crystal	symmetry	system	functional	theoretical band gap Eg [eV]
ordered Hf₀.₅Zr₀.₅SSe	Cm, No. 8	-	HSE06@PBE	1.5
ordered Sr₀.₅Ca₀.₅O	P6̄m2, No. 187	(112̄0) facet, slab thickness = 8.5 Å	HSE06+D3(BJ)	1.9